Formula  Symmetry  System  Functional  Result
TiHfO4  I-4m2, no. 119  at 20 GPa  SevenNet-0 (machine-learned potential)  min. optical phonon freq. at Γ (imag. as negative) -27.57 cm-1
Ge2Au2Te5  P-3m1, no. 164  -  rev-vdW-DF2  min. optical phonon freq. at Γ (imag. as negative) -37.46 cm-1
Cd2HgSeTe2  P3m1, no. 156  -  SevenNet-l3i5 (machine-learned potential)  min. optical phonon freq. at Γ (imag. as negative) 21.83 cm-1
Ge3N4  P31c  +1% biaxial strain in the (0001) plane, other dimensions held  DFT-LDA  min. optical phonon freq. at Γ (imag. as negative) 115.3 cm-1; ε_∞ (isotropic average) 5.129
CaF2-type NiSi2  -  under uniaxial strain of +2.4% in the [001] direction  GFN1-xTB (tight binding)  min. optical phonon freq. at Γ (imag. as negative) 153.7 cm-1
HfGe3O8  Immm, no. 71  same cell size and shape as HfTi3O8  MACE-MPA-0 (machine-learned potential)  min. optical phonon freq. at Γ (imag. as negative) 68.44 cm-1
PbFCl-type ZrOS  -  under uniaxial strain of -2% in the [110] direction  PET-OMAD-S (machine-learned potential)  min. optical phonon freq. at Γ (imag. as negative) 161.3 cm-1
LiAsSe2  C2/m  started as C2/m  DFT (PBEsol)  min. optical phonon freq. at Γ (imag. as negative) 67.83 cm-1